Computed values

formula  space group  case  theory  remark  result
polar orthorhombic (Pca21) ZrO2 with Y on 9.38% of the cation sites and V on 9.38% of the cation sites  -  stress-free, one quasi-random Zr26Y3V3O64 cell, lowest unconstrained path found for polarization reversal in 32 formula units  DFT (LDA)  not checked against measurements; the polar phase is strongly distorted; the path passes a structure below both polar states  barrier height for polarization switching 13.6 meV per formula unit
GaN(0001) with an overlayer of HfO2  -  Hf atom (bonded to 7 O at 1.96 to 2.69 Å; 2.3 Å from the defect's centre; 2.0 Å into the amorphous HfO2 from the interface at the Ga face (0001) of GaN) at an O vacancy (charge +2; 2.5 Å into the amorphous HfO2 from the interface at the Ga face (0001) of GaN) in a stack  HSE06 ΔSCF  atoms' shifts narrowly missed their lab check; one small model of the interface; the frozen core made Hf's shifts 21% too large in test molecules  EB − ⟨EB⟩ for Hf 4f (average taken inside the amorphous HfO2 without the defect) 0.77 eV
zircon (ZrSiO4)  -  H interstitial, M_tot = 1 μ_B at q = 0, M_tot = 0 μ_B at q = -1, metastable state at q = 0  DD-r2SCAN  one charge is never the lowest (negative U)  mass-weighted atomic displacement between the relaxed 0 and -1 charge states 2.74 amu^½ Å; largest atomic displacement between the 0 and -1 charge states 0.73 angstrom
bare monoclinic-phase HfO2 (001) substrate  -  surface Hf atom (bonded to 5 O, and to Cl of the adsorbate; 1.2 Å below the adsorbate-free surface's top heavy atom; one of 2 alike) beside reacted AlCl3 (split into AlCl2 (on Hf and O) and Cl (on Hf)), θ = 0.95 nm⁻²  HSE06 ΔSCF on r2SCAN+rVV10 geometries  its lab check passed, but had no case like this; the surface is metastable, as it has a lower form; other products may be lower; less sure for a transition metal in a compound  Hf 4f7/2 binding energy shift relative to the substrate peak 0.10 eV
a shorted capacitor of polar (Pca21) Hf0.5Zr0.5O2 (001) between Ta-ended TaN(111) electrodes  -  8 cation planes thick, ordered alloy, rock-salt TaN strained to fit the film, abrupt single-domain model, polarization counted from cubic fluorite, with 1/2 F added for each outermost cation at its top interface, polarized toward the top interface  LDA on r2SCAN+rVV10 geometries  not checked against measurements; an electrode reconstructed; an electrode reconstructed in the reference capacitor  top-interface CBO shift from the stoichiometric-interface value -0.87 eV
Y on Ni's site in amorphous Ni50Zr50  -  mean over sites  PBEsol on r2SCAN geometries  not checked against measurements; a learned potential made the glass; only 2 sites gave a value  substitution energy relative to bulk Y and bulk Ni 2.22 eV
the reaction Mo((CH3)3CNH)((CH3)3CN)N* → Mo((CH3)3CN)N* + (CH3)3CNH* on Mo/N-terminated β-Mo2N(001)  -  -  rev-vdW-DF2  this method missed its lab check  transition-state energy relative to the adsorbed reactant 1.02 eV
proton bound to O at the head-to-tail 90° domain wall on (101) in tetragonal PbTiO3  -  q = +1, defect at (x, y, z) = (0, 0.5, 0.5) in the nonpolar parent cell, 1 defect/89 Å² of DW  r2SCAN on r2SCAN+rVV10 geometries  not checked against measurements; the periodic cell distorts the wall's potential step; uncorrected for its images' field, which can attract the wall  defect binding energy at the domain wall, where positive values favour binding 0.085 eV; magnitude of the defect energy difference between the two domains 0.030 eV
otherwise unpassivated InAs(110) surface  -  reaction Cl* + H* → HCl(g) (recombinative desorption) at two bonded surface atoms (In-Cl and As-H), 1.57 nm² supercell  transition-state theory on ωB97M-V//r2SCAN+rVV10  r2SCAN+rVV10 missed its lab check on barriers  common logarithm of the reaction rate constant over the barrier (s⁻¹) at T = 400 °C 2.0; common logarithm of the reaction rate constant over the barrier (s⁻¹) at T = 550 °C 4.0; common logarithm of the reaction rate constant over the barrier (s⁻¹) at T = 700 °C 5.4
GaN  P63mc, hexagonal  cleavage along a (10-10) plane decorated with O interstitials, hexagonal wurtzite, oxygen sheet concentration 1.51 atoms per nm² or 1 for every 4 primitive 2D cells, uncharged cell, split between atomic planes spaced 1.84 Å, each surface exposing both Ga and N  PBEsol on rescaled r2SCAN geometries  not checked against measurements  relaxed ΔW_sep per O atom (bulk-to-surface E_seg, negative if embrittling) -2.09 eV; relative change in relaxed W_sep vs. the pure crystal -14.2 %; relaxed work of separation W_sep (both surfaces combined) 3.04 J/m2
As at the Cu(111)/β-Si3N4(0001) coincidence interface  -  one impurity atom per 0.50 nm², near-coincidence match of 9:1 surface cells, in-plane rotation 0°, misfit accommodated by straining Si3N4 -0.3% and -0.3%  RPBE  not checked against measurements; an idealized interface, with no sites tried inside the Si3N4  segregation energy at the most stable site, relative to a substitutional site in bulk Cu (negative = favorable segregation) -0.48 eV
(0001) surface of β-Si3N4 bearing 6.0 NH2 and 6.0 NH per square nanometer  -  band of the symmetric N-H stretch of weakly hydrogen-bonded NH2 bonded to Hf and Si (one mode per cell) at the reacting site before the step N-H* + N-HfCl3* → (N)2HfCl2* + HCl (earlier: HfCl4 binds at N-H and loses Cl as HCl), 1.5 nm² surface cell  rev-vdW-DF2  -  average length of the stretching bonds 1.024 angstrom
a shorted capacitor of polar (Pca21) ZrO2 (001) between Ti-ended TiN(111) electrodes  -  8 cation planes thick, rock-salt TiN strained to fit the film, abrupt single-domain model, polarization counted from cubic fluorite, with 1 O removed for each outermost cation at its top interface, polarized away from the top interface, at the interface that the polarization points toward  r2SCAN+rVV10  not checked against measurements; the film reconstructed here  2D density of O(film)···Ti(electrode) close contacts 22.5 per nm²; shortest contact distance between film O and electrode Ti atoms 2.01 angstrom; average contact length d_avg from oxygen in the film to titanium in the electrode 2.16 angstrom; 2D density of Zr(film)···Ti(electrode) close contacts 23.8 per nm²; shortest contact distance between film Zr and electrode Ti atoms 2.75 angstrom; average contact length d_avg from zirconium in the film to titanium in the electrode 3.24 angstrom
diamond (C)  -  substitutional Ir, net charge +1 e  PBEsol (partly with r2SCAN force constants) + T-matrix  not checked against measurements; from a small supercell, whose images affect the defect strongly  lowest resonant phonon-scattering frequency, sharp or broad, from the scattering phase shifts 4.8 THz
monoclinic HfO2(001) sandwiched between Ti3AlC(001) electrodes  -  Al atom (bonded to 1 O at 1.90 Å and 5 Ti at 2.76 to 3.14 Å; 2.7 Å from the defect's centre; in the electrode's outer plane) at a Ti vacancy (in the electrode's outer plane) in a stack  r2SCAN ΔSCF  atoms' shifts narrowly missed their lab check; one small model of the interface; atoms move off their sites; the stack's own moments are left out; the frozen core made Al's shifts 12% off in test molecules  shift in the aluminum 2p binding energy from its average in the interior of the electrode in the structure without the defect 0.88 eV
wurtzite AlN co-doped with Zn (8.33% of cation sites) and Zr (8.33% of cation sites)  -  film orientation (0001), biaxial strain -2%, one Al40Zn4Zr4N48 SQS, switching path: uniform, via layered hexagonal  DFT (LDA)  not checked against measurements  barrier height for polarization switching 481.2 meV per formula unit; energy of the switched state referenced to the as-built state, dopants staying on the same sites 3.3 meV per formula unit; Ps along c (ΔP/2) 137.2 μC/cm²